Hydrogen at an interstitial site in MgCu₂GeSe₄ [#82] was studied in r²SCAN+rVV10, against HSE06's band edges, where its defect's donor level, below the conduction-band bottom equals 0.43 eV, its defect's acceptor level, above the valence-band top equals 0.87 eV, its defect's deepest level, from the nearer band edge equals 0.43 eV and its formation energy of interstitial H⁺ at the valence-band top equals 1.03 eV.
Within r²SCAN, against HSE06's band edges, a nitrogen atom occupying an oxygen lattice site in Ga₂Ca₂O₅ [#46] is found to have a defect's donor level, below the conduction-band bottom of 2.92 eV, a depth of N's deepest level of 1.82 eV and a defect's acceptor level, above the valence-band top of 1.82 eV.
Nickel at an interstitial site in orthorhombic BaGeO₃ was studied in r²SCAN, against HSE06's band edges, where its defect's donor level, below the conduction-band bottom equals 1.27 eV and its defect's deepest level, from the nearer band edge equals 2.52 eV.
Within a hydrogen-like model (on r²SCAN+rVV10's band mass), silver at an interstitial site in ordered Mg₀.₅Cd₀.₅GeAs₂ [#82] (remark: a hydrogen-like estimate) is found to have a defect's donor level, below the conduction-band bottom of 0.01 eV and a defect's deepest level, from the nearer band edge of 0.01 eV.
Aluminum at an interstitial site in Ta₂Cd₂O₇ [#227] was studied in a hydrogen-like model (on r²SCAN's band mass) (remark: a hydrogen-like estimate), where its defect's donor level, below the conduction-band bottom equals 0.00 eV and its defect's deepest level, from the nearer band edge equals 0.01 eV.
Within a hydrogen-like model (on r²SCAN's band mass), lithium at an interstitial site in ordered Sn₀.₅Ge₀.₅O₂ [#65] (remark: a hydrogen-like estimate) is found to have a defect's donor level, below the conduction-band bottom of 0.02 eV and a defect's deepest level, from the nearer band edge of 0.02 eV.
A carbon atom occupying a selenium lattice site in ordered Mg₀.₅Zn₀.₅Se [#31] was studied in r²SCAN+rVV10, against HSE06's band edges, where its defect's donor level, below the conduction-band bottom equals 2.62 eV and its defect's deepest level, from the nearer band edge equals 0.89 eV.
Within r²SCAN, against HSE06's band edges, phosphorus at an interstitial site in 9R-BaSiO₃ is found to have a defect's donor level, below the conduction-band bottom of 1.85 eV, a defect's acceptor level, above the valence-band top of 3.46 eV and a defect's deepest level, from the nearer band edge of 2.49 eV.
Cu on Pb's site in Pb5Zr3Ti2O15 [Cm] was studied in r²SCAN, against HSE06's band edges, where its defect's donor level, below the conduction-band bottom equals 2.85 eV, its defect's acceptor level, above the valence-band top equals 2.20 eV, its defect's deepest level, from the nearer band edge equals 1.67 eV, its peak of the defect's emission equals 0.76 eV and its defect's classical barrier to capture equals 0.10 eV.
Within r²SCAN, against HSE06's band edges, a vanadium atom occupying a silicon lattice site in CdBeSi₂As₄ [#82] is found to have a defect's donor level, below the conduction-band bottom of 1.70 eV, a defect's acceptor level, above the valence-band top of 0.47 eV and a defect's deepest level, from the nearer band edge of 0.47 eV.
A nickel atom occupying an aluminum lattice site in ordered Ga₀.₇₅Al₀.₂₅P [#121] was studied in r²SCAN, against HSE06's band edges, where its defect's donor level, below the conduction-band bottom equals 2.16 eV, its defect's acceptor level, above the valence-band top equals 0.92 eV and its defect's deepest level, from the nearer band edge equals 0.92 eV.
Within r²SCAN+rVV10, against HSE06's band edges, a thallium atom occupying a zinc lattice site in ordered ZnTe₀.₈Se₀.₂ [#156] is found to have a defect's donor level, below the conduction-band bottom of 1.02 eV, a defect's acceptor level, above the valence-band top of 1.04 eV, a defect's deepest level, from the nearer band edge of 0.49 eV, a peak of the defect's emission of 0.70 eV and a defect's classical barrier to capture of 0.39 eV.
Within r²SCAN, against HSE06's band edges, interstitial F in La3Ga5O12 [Ia-3d] is found to have a defect's donor level, below the conduction-band bottom of 2.98 eV, a defect's deepest level, from the nearer band edge of 1.80 eV and a defect's acceptor level, above the valence-band top of 1.80 eV.
A tungsten atom occupying a silicon lattice site in 4H-SiC was studied in r²SCAN, against HSE06's band edges, where its defect's donor level, below the conduction-band bottom equals 1.34 eV and its defect's deepest level, from the nearer band edge equals 1.34 eV.
Chlorine at an interstitial site in ordered CuInSe₀.₅S₁.₅ [#5] was studied in r²SCAN, against HSE06's band edges, where its defect's donor level, below the conduction-band bottom equals 0.93 eV, its defect's acceptor level, above the valence-band top equals 0.98 eV and its defect's deepest level, from the nearer band edge equals 0.16 eV.
Interstitial Al in HgCd3S4 [P-43m] was studied in a hydrogen-like model (on r²SCAN+rVV10's band mass) (remark: a hydrogen-like estimate), where its defect's donor level, below the conduction-band bottom equals 0.01 eV and its defect's deepest level, from the nearer band edge equals 0.13 eV.
Within r²SCAN+rVV10, against HSE06's band edges, interstitial Cl in monoclinic GaTe [C2/m] is found to have a defect's donor level, below the conduction-band bottom of 0.86 eV, a defect's acceptor level, above the valence-band top of 0.82 eV and a defect's deepest level, from the nearer band edge of 0.82 eV.
Within r²SCAN, against HSE06's band edges, a bismuth atom occupying an aluminum lattice site in Al₂Sr₂O₅ [#46] is found to have a defect's donor level, below the conduction-band bottom of 3.36 eV and a defect's deepest level, from the nearer band edge of 1.21 eV.
Within r²SCAN, against HSE06's band edges, an arsenic atom occupying a silicon lattice site in SiO₂ [#221] is found to have a defect's donor level, below the conduction-band bottom of 3.73 eV, a defect's acceptor level, above the valence-band top of 4.11 eV and a defect's deepest level, from the nearer band edge of 3.64 eV.
O vacancy in Ga2Si2O7 [P21/c] was studied in r²SCAN, against HSE06's band edges, where its defect's donor level, below the conduction-band bottom equals 2.66 eV and its defect's deepest level, from the nearer band edge equals 2.66 eV.
Within r²SCAN, against HSE06's band edges, hydrogen at an interstitial site in ZnSe is found to have a defect's donor level, below the conduction-band bottom of 0.78 eV, a defect's deepest level, from the nearer band edge of 0.78 eV, a defect's acceptor level, above the valence-band top of 1.63 eV and a formation energy of interstitial H⁺ at the valence-band top of 0.84 eV.
Within r²SCAN, against HSE06's band edges, a substitutional tantalum atom in open-framework Si (Si24) [#63] is found to have a defect's donor level, below the conduction-band bottom of 0.42 eV, a defect's acceptor level, above the valence-band top of 0.61 eV and a defect's deepest level, from the nearer band edge of 0.42 eV.
Within r²SCAN+rVV10, against HSE06's band edges, nitrogen at an interstitial site in ordered Mg₀.₂Hg₀.₄Cd₀.₄Te [#119] is found to have a defect's donor level, below the conduction-band bottom of 0.80 eV, a defect's acceptor level, above the valence-band top of 0.98 eV and a defect's deepest level, from the nearer band edge of 0.25 eV.
An arsenic atom occupying a selenium lattice site in ordered Mg₀.₂₅Zn₀.₇₅Se [#215] was studied in r²SCAN, against HSE06's band edges, where its defect's donor level, below the conduction-band bottom equals 2.42 eV, its defect's acceptor level, above the valence-band top equals 0.96 eV and its defect's deepest level, from the nearer band edge equals 0.96 eV.